In8LaPd4 [I4/mmm, #139] | r2SCAN meta-GGA | 5s-projected electron count per In site in the occupied bands 1.0 | occupied In 5s band center relative to the Fermi level -6.04 eV | 5p-projected electron count per In site in the occupied bands 2.0 | occupied In 5p band center relative to the Fermi level -3.57 eV
H4NO7P2V [P21/c, #14] | r²SCAN+U | 3p-projected electron count per P site in the occupied bands 1.1 | DOS-weighted average of E − E_VBM over occupied P 3p states -6.83 eV | 2p-projected electron count per O site in the occupied bands 5.0 | DOS-weighted average of E − E_VBM over occupied O 2p states -4.51 eV